First-principles data

- non-crystalline In-Ga oxide of metal composition In:Ga = 2:1, In atom (bonded to 4 O; 3.56 Å from the defect) at an O vacancy holding one H (charge -1; as H on metal; the missing O was bonded to 3 In and 1 Ga; nearest metals In at 1.7 Å, Ga at 2.2 Å, In at 2.2 Å, Ga at 2.5 Å and Ga at 3.5 Å): LAK on r2SCAN geometries (remark: such values missed their lab check, which had only other elements; a learned potential made the glass; metals trap two of the electrons, and in HSE06 such forms are almost never as stable as charge +1) indium-115 quadrupolar coupling C_Q 92 MHz